{"formula": "Ag3 In6 Sr2", "sg": "P6̄2m", "xc": "r2SCAN meta-GGA", "L*": 83, "colour parameter a*": 0.00, "CIELAB b*": 3, "CIELAB chroma": 3}
{"formula": "V4O3F9", "sg": "P1", "xc": "r2SCAN+U", "avg. Bader vol. (V) [Å3]": 7.1, "avg. Bader vol. (O) [Å3]": 14.9, "avg. Bader vol. (F) [Å3]": 13.9}